Computed values

GaAs (110) surface, otherwise clean, reaction In(CH3)2* → InCH3* + CH3(g) (desorption of a radical) at a surface As atom, 1.35 nm² slab cell / r²SCAN+rVV10 / In-C bond length before breaking 2.16 Å